According to r2SCAN meta-GGA, Rh₅Pt₆In in Cmmm has a theoretical band-gap energy of 0.00 eV. At the r2SCAN meta-GGA level, MgCoRhSi in F4̄3m shows a CIELAB lightness of 77, an a* value of -2, a CIELAB b* of 5 and a CIELAB chroma C* of 6. According to r2SCAN+rVV10, AuTe₂I in Pmma has an occupation n_5p per I atom of 5.5 and a centroid of the occupied I 5p PDOS (E_F = 0) of -2.00 eV. At the r2SCAN meta-GGA level, Li₃Ac₂InPb₄ in P4̄m2 shows a formation enthalpy of -0.59 eV per atom. At the r2SCAN meta-GGA level, Zr5Ru4Ga in P4/mmm shows a CIELAB lightness of 78, an a* value of 2, a CIELAB b* of 3 and a CIELAB chroma C* of 3. According to r2SCAN+U, CaBiCrO₅ in P2₁/c has a shortest Cr–O distance of 1.68 Å, a shortest Bi–O distance of 2.12 Å and a shortest Ca–O distance of 2.30 Å. At the r2SCAN+U+rVV10 level, Cs₂TlTiCl₆ in P1̄ shows a J_s of 0.037 T. At the r2SCAN meta-GGA level, Y₃Pt₅ in Cmmm shows a CIELAB lightness of 79, an a* value of 1, a CIELAB b* of 7 and a CIELAB chroma C* of 7. According to r2SCAN + spin-orbit coupling, Rb₂GaAlS₄ in Fddd has a valence-band spin-splitting energy of 0.00 meV, a linear spin-splitting coefficient for holes of 0.00 eV Å, a CB spin splitting of 0.00 meV and a coefficient α of the linear-in-k spin splitting in the conduction band of 0.00 eV Å. At the r2SCAN meta-GGA level, BaSrPd₂In₂ in P3̄m1 shows a PDOS(E_F) of barium 5d orbitals per eV per atom of Ba of 0.59, a PDOS(E_F) of strontium 4d orbitals per eV per atom of Sr of 0.44, a PDOS(E_F) of palladium 4d orbitals per eV per atom of Pd of 0.18, a PDOS(E_F) of indium 5s orbitals per eV per atom of In of 0.052 and a PDOS(E_F) of indium 5p orbitals per eV per atom of In of 0.89. According to r2SCAN+U, Na2InPuBr6 in R3 has a shortest Pu–Br distance of 2.90 Å, a shortest Na–Br distance of 2.93 Å and a shortest In–Br distance of 3.20 Å. According to r2SCAN meta-GGA, BiSc6Se5 in C2/m has an elastic stiffness C11 of 138 GPa, an elastic stiffness C12 of 45.6 GPa, an elastic stiffness C13 of 61.8 GPa, an elastic stiffness C22 of 138 GPa, an elastic stiffness C23 of 62.4 GPa and an elastic stiffness C33 of 123 GPa.